amorphous Al2O3 with 7.2×10¹⁴ OH/cm², tricarbonyl(trimethylenemethane)ruthenium adsorbed on a full inhibitor layer of acetic acid (bound by AcOH + OH* → C2H3O2* + H2O; 5.4 per nm²), less one molecule per cell,, 1.11 nm² surface unit cell / transition-state theory on HSE06-D3(BJ)//r²SCAN+rVV10 (remark: not checked against measurements; one patch of a glass that a learned potential made; the reference layer relaxed to a lower form; the slab has a lower form; with estimated vibrations) / log10 of the rate constant of molecular desorption in s⁻¹ (150 °C) 11.6 / log10 of the rate constant of molecular desorption in s⁻¹ (250 °C) 12.8
amorphous SiO2 with 4.1×10¹⁴ OH/cm², bis(2,4-dimethylpentadienyl)ruthenium adsorbed on a full inhibitor layer of (dimethylamino)trimethylsilane (bound by SiMe3(NMe2) + H* → SiC3H9* + C2H7N; 2.8 per nm²), 1.45 nm² surface unit cell / transition-state theory on optB88-vdW//r²SCAN+rVV10 (remark: not checked against measurements; one patch of a glass that a learned potential made; the slab has a lower form; with estimated vibrations) / log10 of the rate constant of molecular desorption in s⁻¹ (150 °C) 10.2 / log10 of the rate constant of molecular desorption in s⁻¹ (250 °C) 11.9 / log10 of the rate constant of molecular desorption in s⁻¹ (350 °C) 13.0
clean Ru(0001) surface, (benzene)(1,3-cyclohexadiene)ruthenium adsorbed on a full inhibitor layer of butanethiol (bound by BuSH → C4H9S* + ½ H2; 5.7 per nm²), less one molecule per cell,, 1.57 nm² surface unit cell / transition-state theory on rev-vdW-DF2//r²SCAN+rVV10 (remark: not checked against measurements; with estimated vibrations) / log10 of the rate constant of molecular desorption in s⁻¹ (150 °C) 12.7
β-Si3N4(0001) with 6.0 OH and 6.0 NH per nm², bis(ethylcyclopentadienyl)ruthenium adsorbed on a full inhibitor layer of (dimethylamino)trimethylsilane (bound by SiMe3(NMe2) + H* → SiC3H9* + C2H7N; 2.0 per nm²), 1.50 nm² cell / transition-state theory on r²SCAN+rVV10 (remark: not checked against measurements; the slab has a lower form; with estimated vibrations) / log10 of the rate constant of molecular desorption in s⁻¹ (150 °C) 12.0
bare Cu(111), isopropoxodimethylaluminium adsorbed on a full inhibitor layer of butanethiol (bound by BuSH → C4H9S* + ½ H2; 6.1 per nm²), less one molecule per cell,, 1.48 nm² cell / transition-state theory on rev-vdW-DF2//r²SCAN+rVV10 (remark: not checked against measurements; the inhibitors move aside, over an unknown barrier; with estimated vibrations) / log10 of the rate constant of molecular desorption in s⁻¹ (150 °C) 11.8
clean W(110) surface, tetrakis(tert-butoxo)hafnium adsorbed on a full inhibitor layer of butanal (bound by butanal → C4H7O* + ½ H2; 4.0 per nm²), 1.48 nm² surface unit cell / transition-state theory on optB88-vdW//r²SCAN+rVV10 (remark: not checked against measurements; with estimated vibrations) / log10 of the rate constant of molecular desorption in s⁻¹ (150 °C) 9.7 / log10 of the rate constant of molecular desorption in s⁻¹ (250 °C) 11.9
amorphous HfO2 with 6.7×10¹⁴ OH/cm², (cyclopentadienyl)tris(dimethylamido)hafnium adsorbed on a full inhibitor layer of hexanethiol (bound by HexSH + OH* → C6H13S* + H2O; 4.2 per nm²), 1.19 nm² surface unit cell / transition-state theory on r²SCAN+rVV10 (remark: not checked against measurements; one patch of a glass that a learned potential made; with estimated vibrations) / log10 of the rate constant of molecular desorption in s⁻¹ (150 °C) 12.2
clean (100) surface of TiN, tricarbonyl(trimethylenemethane)ruthenium adsorbed on a full inhibitor layer of 1-hexyne (bound by BuCCH → C6H9* + ½ H2; 5.6 per nm²), less one molecule per cell,, 1.78 nm² surface unit cell / transition-state theory on optB88-vdW//r²SCAN+rVV10 (remark: not checked against measurements; with estimated vibrations) / log10 of the rate constant of molecular desorption in s⁻¹ (150 °C) 10.2 / log10 of the rate constant of molecular desorption in s⁻¹ (250 °C) 11.6 / log10 of the rate constant of molecular desorption in s⁻¹ (350 °C) 12.5